Pt2B (No. 70), (010) slab, 8.6 Å thin film by HSE06 => theoretical energy gap 0.0 eV
MgSbSe3 (No. 148) by CAM-B3LYP => theoretical energy gap 4.6 eV
BaLaCo2O5 (No. 123) by r2SCAN+rVV10 => theoretical energy gap 0.0 eV
La6PdPt3Ge4 (No. 5) by HSE06 => theoretical energy gap 0.0 eV
SrAgBi (No. 166), (11-20) slab, 7.5 Å thin film by GGA-PBEsol => theoretical energy gap 0.0 eV
InAl2NAs2 (No. 156), (11-20) slab, 9.6 Å thin film by GGA-PBEsol => theoretical energy gap 0.6 eV
MnGa3 (No. 69) by HISS => theoretical energy gap 0.0 eV
V8Ir (No. 139) by HSE06 => theoretical energy gap 0.0 eV
BiInO3 (Pnma), (001) surface, 8.4 Å film by r²SCAN => theoretical energy gap 2.8 eV
MgVRu2 (P4/mmm), (110) surface, 8.4 Å film by HSE06 => theoretical energy gap 0.0 eV
Sc2HfCu, (110) film, about 9 Å thick (on the ordered crystal's own axes), with Mn for the outermost Cu by GGA-PBEsol => theoretical energy gap 0.0 eV
Sc3AlTe6 (No. 148) by GGA-PBEsol => theoretical energy gap 0.0 eV